DFT results

According to rVV10, TiZrSe4 (P2/m, monoclinic) has a d_min(Se–first shell) of 2.611 Å and a maximum distance from Se to its first-shell neighbors of 2.704 Å.